Simulation summary

When K2Cu(C2O4)2·4H2O (space group P21/c) is calculated with r²SCAN+rVV10, the bulk modulus K is 26 GPa.
We ran DFT (r2SCAN) on ThTi2O6 (space group #15) and found that its bulk modulus K is 175 GPa.